According to r2SCAN+U, Rb6CuSi2O8 (P-1) has a distance to the convex hull of 0.0 meV per atom and a mass density of 3.91 g/cm3.
According to HSE06, Cu2BeSnS4 (I-42m) has a calculated direct band gap of 1.16 eV, a calculated band gap with SOC of 1.15 eV and a calculated minimum direct band gap with spin-orbit coupling of 1.15 eV.
At the r2SCAN level, tetragonal FeNi2CuN (P4/mmm) shows a ΔEf of 0.0 eV atom⁻¹.
According to r2SCAN+U, tetragonal Rb2MoOF5 (I4mm) has a ΔEf of -2.9 eV atom⁻¹.
According to r2SCAN, Zr3Fe8Ga (R3m) has an EFG tensor eigenvalue Vzz for Ga of -0.28 ×10²¹ V/m², a (Vxx − Vyy)/Vzz at the Ga site of 0.00, an absolute value of the nuclear quadrupole coupling constant of gallium of 1.17 MHz and a highest nuclear quadrupole resonance frequency of gallium of 0.585 MHz.
In the lab, PbSe (Fm-3m) shows a refractive index of 4.6 (at 3000 nm) and a refractive index of 4.65 (at 1240 nm). At the r2SCAN shifted to the HSE06 gap+SOC level, hexagonal lead selenide (P63/mmc) shows an ordinary-ray index of refraction at a wavelength of 589 nm of 3.75 and a n (E ∥ c, λ = 589 nm) of 5.44.
At the r2SCAN level, orthorhombic Y2Ir3Ge4 (Cmce) shows a free-carrier plasma frequency of 3.27 eV, a root-mean-square Fermi velocity of 4.49 ×10⁵ m/s, a ρ0 × λ of 23.3 ×10⁻¹⁶ Ω m², an ωp,min of 2.94 eV, an ωp,max of 3.75 eV and a resistivity–mean free path product along the best axis of 18.8 ×10⁻¹⁶ Ω m².
According to r2SCAN, monoclinic TiTaC (C2/m) has an ε′(633 nm) of 6.9 and an absorptive part ε2 of the complex permittivity for 633 nm light of 17.
At the r2SCAN level, monoclinic Ca3Ga2Si2 (C2/m) shows a ΔEf of -0.5 eV atom⁻¹.
According to r2SCAN, wurtz-stannite Ag2MnSnS4 has a mean combined spin moment of each Mn atom and the polarization it induces of 5 Bohr magnetons.
At the r2SCAN level, tetragonal Ti2MnFeIr2Al2 (P-4m2) shows an average volume per atom of 14 Å3/atom.
At the r2SCAN level, TiNi9Zn2 (P4/mmm) shows a saturation magnetisation μ_0M_s of 0.25 T and a P(EF) of -61 %.